DFT results

Formula, Case, Functional, Remark, Result
gas-phase dissociation Li(Me-amd) → Li + Me-amd, "Me-amd: N,N'-dimethylacetamidinato", r²SCAN-D4//ωB97X-D3(BJ), not checked against measurements, energy required to break the bond at T = 0 K 3.53 eV
formation of the F⁺ fragment ion from gaseous HfF3⁺ by neutral loss of HfF2, -, ωB97M-V//ωB97X-D3(BJ), not checked against measurements; the spin-orbit correction may lower a closed shell slightly too much, dissociation energy at 0 K 16.01 eV
(101) surface of α-cristobalite SiO2 with 4.9 Q³ silanols/nm², "band of the C-C stretch of CH3 bonded to C (mixed with the rock of CH3 bonded to C; bend of CH bonded to two C and Ru; one mode per cell) at the reacting site after the step O-H* + Ru(EtCp)(dmpd) → O-Ru(EtCp)* + Hdmpd (dmpd = 2,4-dimethylpentadienyl), 1.6 nm² per periodic cell", DFT (PBEsol), "not checked against measurements; the product may have lower forms; rough, from few k-points", "infrared intensity per cell, sum of the two in-plane polarizations 0.7 km/mol"
gaseous MoOClI, name: chloroiodooxomolybdenum, ωB97X-D3(BJ), -, net Hirshfeld charge on the Mo atom 0.66 e; net Hirshfeld charge on the O atom -0.29 e; net Hirshfeld charge on the Cl atom -0.22 e; net Hirshfeld charge on the I atom -0.16 e; unpaired spin population on molybdenum from Hirshfeld analysis 1.85; unpaired spin population on oxygen from Hirshfeld analysis -0.06
otherwise H-covered Si(001)-2×1, "band of the umbrella of SiH3 bonded to Ge (one mode per cell) at the reacting site after the step SiH3CH3(g) → SiH3* + CH3* (at the two atoms of one dimer (bare Ge and bare Ge)), 2.4 nm² cell", rev-vdW-DF2, not checked against measurements; the product may have lower forms, infrared intensity per cell for polarization perpendicular to the surface 120 km/mol
Ir(C2H4)2 adsorbate on Ir(111), -, rev-vdW-DF2, -, q_Bader(ads) 0.08 e; adsorption-induced work function shift Δφ for a surface area of 1.03 nm² per adsorbate -1.05 eV; maximum harmonic vibrational wavenumber of the adsorbate 3099 cm-1
Ta(NMe2)5 adsorbed on bare Co(0001), associative (non-dissociative) adsorption at 0.68 nm⁻², r²SCAN+rVV10, this method missed its lab check, "adsorption energy, negative when adsorption is favourable -1.31 eV"
the aqueous cleavage of the Si-O bond of Si(OSiH3)2F-OSiH3 (a cluster model of SiO2) by HF2⁻ with NH4⁺, "3 further explicit waters, etchant at 1 mol/L, its parts already together, associative path", ωB97M-V/SMD//B3LYP-D4, this method missed its lab check, "Gibbs free energy of association of the separated reactants into the reactant complex at 25 °C 36.9 kJ mol⁻¹; G_rel of the 1st TS (forming Si–F bond, 25 °C, zero at separated reactants) 46.5 kJ mol⁻¹; relative Gibbs energy of the intermediate adduct (25 °C, separated reactants taken as zero) 11.5 kJ mol⁻¹; Gibbs free energy ΔG at 25 °C of the second transition state, in which the Si–O bond breaks and H is transferred, referenced to infinitely separated reactants 53.7 kJ mol⁻¹; Gibbs free energy of the product complex relative to the separated reactants at 25 °C 5.6 kJ mol⁻¹"
the gas-phase reaction VOCl3 → VOCl2 + Cl, -, a collision-limit estimate on ωB97M(2)//PBE0-D3(BJ), not checked against measurements, upper-limit estimate of log10(k_∞ / s⁻¹) at T = 200 °C -20.9; upper-limit estimate of log10(k_∞ / s⁻¹) at T = 300 °C -14.2; upper-limit estimate of log10(k_∞ / s⁻¹) at T = 400 °C -9.6
Mg-doped wurtzite Al0.75Sc0.25N with 12.5% cation substitution and compensating N vacancies on 4.17% of N sites, "zero external stress, single Al30Sc12Mg6N46 SQS cell, concerted ferroelectric switching via layered hexagonal geometry", r²SCAN+rVV10, -, "½ΔP on switching, c-axis component 99.2 μC cm⁻²; mean anion displacement relative to the cations 0.981 Å; path-averaged effective charge of an anion -3.05 e"
a-InGaZnO4 (cooling rate 3 K/ps), "Zn atom (bonded to 4 O; 3.88 Å from the defect) at interstitial H (charge +1; as a hydroxyl; nearest metals Ga at 2.3 Å, Zn at 2.4 Å, Zn at 2.5 Å, Ga at 2.6 Å and Zn at 3.2 Å)", DFT (r2SCAN), "not checked against measurements; a learned potential made the glass; without the cell's charged background, about 0.2 eV higher per unit of positive charge; with the core hole its sign may differ", "initial-state contribution to the Zn 1s binding energy shift from the average over Zn atoms in the defect-free film -0.28 eV; Zn 1s binding energy shift in the initial-state approximation, relative to the same atom without the defect -0.04 eV"
the gas-phase oxidative addition PtCl2(CO) + SiH4 → PtH(SiH3)Cl2(CO), -, transition-state theory with Eckart tunneling on PW6B95-D3(BJ)//ωB97X-D3(BJ), "the same calculation in ωB97M-V missed its lab check on rates; in ωB97M-V at 300 °C it's limited by collisions, so only an upper bound; part of the path wasn't followed, so the barrier may be higher; overstated, as the saddle lies below the reactants; may be far slower at low pressure", "log10 k at 100 °C (high-pressure limit, k in cm³ molecule⁻¹ s⁻¹) -9.4; log10 k at 200 °C (high-pressure limit, k in cm³ molecule⁻¹ s⁻¹) -9.3; log10 k at 300 °C (high-pressure limit, k in cm³ molecule⁻¹ s⁻¹) -9.3; log10 k at 400 °C (high-pressure limit, k in cm³ molecule⁻¹ s⁻¹) -9.3"
the aqueous cleavage of the Si-N bond of Si(NH2)3-NHCH3 (a cluster model of SiCN) by acid hydrolysis with H3O⁺, "3 further explicit waters, etchant at 1 mol/L, an alternative to the lowest path found, associative path", ωB97M-V/C-PCM//B3LYP-D4, this method missed its lab check; ωB97M-V's Si-N barriers are far below those from measured etch rates, "overall free-energy barrier ΔG‡ (25 °C, largest climb from the reactants or any earlier minimum) 35.4 kJ mol⁻¹"
amorphous Al2O3 with 7.2 OH per nm², "reaction CH3O3S* + H2 → MeSO3H + H* at a full inhibitor layer of methanesulfonic acid (bound by MeSO3H + OH* → CH3SO3* + H2O; 3.6 per nm²), 1.11 nm² cell", optB88-vdW//r²SCAN+rVV10, r2SCAN+rVV10 missed its lab check on layers' densities and losses; a lower path may exist; one patch of a glass that a learned potential made; the reference surface relaxed to a lower form; the slab has a lower form, transition-state energy relative to the adsorbed state 2.15 eV; TS energy relative to separated reactants 2.05 eV
isolated slab with 5 metal-atom layers built from bulk ferroelectric Pca21 HfO2 in the (111) orientation, "polar axis: c, surface substitution: O by NH, 4 per face, cell area: 45 Å²", r²SCAN+rVV10, not checked against measurements, mean cation–O bond length for 3-coordinate O on the negatively polarized surface 2.12 Å; mean Bader charge q_B of oxygen with 3 cation neighbours at the negatively polarised face -1.33 e; mean cation–O bond length for 4-coordinate O on the negatively polarized surface 2.16 Å; mean Bader charge q_B of oxygen with 4 cation neighbours at the negatively polarised face -1.33 e
substitutional Cl on the O site in amorphous In-Zn-O (In:Zn = 1:2), "E_F at CBM, vs. ½Cl2 and ½O2, original O-site coordination: 1 Zn (1.88 Å) + 2 In (2.03, 2.05 Å)", HISS, a learned potential made the glass; not checked against measurements; one site in one model; includes a lasting rearrangement of the glass, formation energy of the defect in the +1 charge state 1.87 eV